α-cristobalite SiO2(101) with 4.9 single silanols per nm², O atom (in C7H12HfNO2; bonded to O and Hf) of the adsorbed product of the step O-Hf(C5H5)(NMe2)2* + H2O2 → O-Hf(C5H5)(NMe2)(OOH)* + HNMe2 (earlier: HfCp(NMe2)3 binds at O-H and loses NMe2 as HNMe2), coverage 0.61 per nm² by PBEsol ΔSCF on r2SCAN+rVV10 geometries (remark: its lab check passed, but had no case like this; the product may have lower forms; less sure, as electrons probably drifted into a level that the hole pulls down) => O 1s XPS binding energy referred to the vacuum level of the surface before adsorption and calibrated to a single measured peak 537.86 eV, oxygen 1s core-electron binding energy shift (ΔCEBE) from the same level in the substrate -0.09 eV